DFT-PBEsol gives LaYAl2O6 in I-42m (+2.4% biaxial strain parallel to (001)) a m_e* of 0.66 mₑ.
GLLB-SC predicts that ordered Mg0.5Zn0.5Se in Cm (uniaxial strain ∥ [001]: +1.2%) has a m_e* of 0.19 mₑ.
DFT-PBE predicts that ordered Zr0.5Ti0.5O2 in Pc (at the lattice parameters of HfZrO4) (remark: doubtful) has a m_e* of 2.16 mₑ.
r2SCAN+D3(BJ) gives ZnSiN2 in R3m a m_e* of 0.25 mₑ.
AM05 predicts that ScAlO3 in R32 (remark: doubtful) has a m_e* of 1.81 mₑ.
mBJ predicts that ordered Sn0.5Si0.5O2 in P6_3 has a m_e* of 0.78 mₑ.
PBE+D3(BJ) gives LaVAs2Cl2 in Pm a m_e* of 0.60 mₑ.
PBEsol+D3 predicts that KAuSeO6 in P312 (remark: doubtful) has a m_e* of 3.47 mₑ.
rev-vdW-DF2 predicts that GeBi2Sb2Te7 in P-3m1 (remark: doubtful: the gap is so narrow that the bands may be inverted) has a m_e* of 0.10 mₑ.
rVV10 predicts that a sheet of PbSe (uniaxially strained in-plane by +1%, normal to a shortest lattice vector, remaining dimensions unchanged) has a m_e* of 0.13 mₑ.
DFT (r2SCAN) predicts that InGaScAlO6 in Cm (-1.2% biaxial strain parallel to (001)) has a m_e* of 0.37 mₑ.
mBJ gives InGa3Al2N6 in Cm (+1% biaxial strain parallel to (001)) a m_e* of 0.26 mₑ.